First-principles data

| formula | system | functional | remark | ¹⁷O quadrupole coupling C_Q (eQV_zz/h) [MHz] |
|---|---|---|---|---|
| amorphous InGaZnO4 | O atom (bonded to 2 Ga and 1 Zn at 1.84 to 1.93 Å), defect-free, quenched sample 4 | HSE06 on r²SCAN geometries | such values missed their lab check; a learned potential made the glass | 3.85 |